compound  system  method  remark  Einstein wavenumber ν̃_E in the stiffest direction with the remaining atoms held fixed [cm^-1]
4H-SiC  P_Si-V_Si associate, 4H polytype, charge 0, Cs symmetry, atom: the defect's P, with 4 C as neighbours  RPBE at r2SCAN's lattice  the ground state's spin is unsure  521